DFT results

Calculations on ZrCl4 adsorbed on a full inhibitor layer of butanethiol (bound by BuSH + OH* → C4H9S* + H2O; 3.3 per nm²) on non-crystalline HfO$_{2}$ with 6.7 surface OH groups per square nanometer (1.19 nm² of surface per supercell) with ωB97M-V//r2SCAN+rVV10 (remark: not checked against measurements; includes a rearrangement of the surface; one patch of a glass that a learned potential made) yield a molecular adsorption energy (negative if bound) of -1.75 eV.